Calculated properties

HSE run on Ge3Si2C (space group P3m1), +3% uniaxial strain along [0001] finished: calculated band gap Eg = 0.0 eV